formula	system	method	average distance between the defect O atom and 3 neighboring Si atoms [angstrom]	total spin moment m_spin [μB]
4H-silicon carbide	point defect O_{C}, polytype 4H, total charge Q = +1, local symmetry Cs	r²SCAN	1.852	1